Calculated properties

r²SCAN+rVV10 predicts that a free-standing (001) film of 6 cation layers cut from monoclinic (P21/c) ZrO2 (2×1 cell, bare, doped with 1 Hf for Zr per 54 Å² cell, dopants in the second cation layer) (remark: not checked against measurements) has a mean change on doping in the bond vectors of cation layer 1 (counted from the face near the dopants) of 0.01 Å, a mean change on doping in the bond vectors of cation layer 2 (counted from the face near the dopants) of 0.01 Å, a mean change on doping in the bond vectors of cation layer 3 (counted from the face near the dopants) of 0.01 Å, a mean change on doping in the bond vectors of cation layer 4 (counted from the face near the dopants) of 0.00 Å, a mean change on doping in the bond vectors of cation layer 5 (counted from the face near the dopants) of 0.00 Å and a mean change on doping in the bond vectors of cation layer 6 (counted from the face near the dopants) of 0.00 Å.
r²SCAN+rVV10 predicts that a substrate-free HfO₂ film 6 cation layers thick, cut parallel to the (-111) plane of the monoclinic P21/c crystal (2 Hf replaced by Lu in the middle of the film, with 1 O vacancy, per 44 Å² cell, no adsorbates) (remark: not checked against measurements) has a mean change on doping in the bond vectors of cation layer 1 (counted from the surface, mean of both faces) of 0.05 Å, a mean change on doping in the bond vectors of cation layer 2 (counted from the surface, mean of both faces) of 0.07 Å and a mean change on doping in the bond vectors of cation layer 3 (counted from the surface, mean of both faces) of 0.28 Å.
r²SCAN+rVV10 gives a freestanding (100)-oriented HfO₂ thin film 6 cation layers thick, cut from the ferroelectric orthorhombic Pca2_1 phase (c-axis polarization, clean 1×2 cell, 2 substitutional Al on Hf and 1 O vacancy per 51 Å² cell, dopants at mid-thickness) (remark: not checked against measurements; the doped film is only metastable) a mean change on doping in the bond vectors of cation layer 1 (counted from the surface, mean of both faces) of 0.18 Å, a mean change on doping in the bond vectors of cation layer 2 (counted from the surface, mean of both faces) of 0.27 Å and a mean change on doping in the bond vectors of cation layer 3 (counted from the surface, mean of both faces) of 0.37 Å.
r²SCAN+rVV10 gives a free-standing (001) film of 6 cation layers cut from polar orthorhombic (Pca21) ZrO2 (polar axis c, 1×2 cell, with 2 × (OH⁻ added on the positive face and H⁺ added on the negative face), doped with 1 Zn for Zr and 1 O vacancy per 53 Å² cell, dopants in the outermost cation layer at the polarization's positive face) (remark: not checked against measurements; the doped film is only metastable) a mean change on doping in the bond vectors of cation layer 1 (counted from the polarization's positive face) of 0.53 Å, a mean change on doping in the bond vectors of cation layer 2 (counted from the polarization's positive face) of 0.13 Å, a mean change on doping in the bond vectors of cation layer 3 (counted from the polarization's positive face) of 0.06 Å, a mean change on doping in the bond vectors of cation layer 4 (counted from the polarization's positive face) of 0.02 Å, a mean change on doping in the bond vectors of cation layer 5 (counted from the polarization's positive face) of 0.01 Å and a mean change on doping in the bond vectors of cation layer 6 (counted from the polarization's positive face) of 0.00 Å.
r²SCAN+rVV10 predicts that a substrate-free ZrO₂ film 6 cation layers thick, cut parallel to the (001) plane of the monoclinic P21/c crystal (2 × 1 lateral supercell, no passivation, Ba_Zr ×1 and V_O ×1 per 54 Å² cell, dopants in the outermost cation plane) (remark: not checked against measurements) has a mean change on doping in the bond vectors of cation layer 1 (counted from the face near the dopants) of 0.75 Å, a mean change on doping in the bond vectors of cation layer 2 (counted from the face near the dopants) of 0.30 Å, a mean change on doping in the bond vectors of cation layer 3 (counted from the face near the dopants) of 0.12 Å, a mean change on doping in the bond vectors of cation layer 4 (counted from the face near the dopants) of 0.06 Å, a mean change on doping in the bond vectors of cation layer 5 (counted from the face near the dopants) of 0.04 Å and a mean change on doping in the bond vectors of cation layer 6 (counted from the face near the dopants) of 0.03 Å.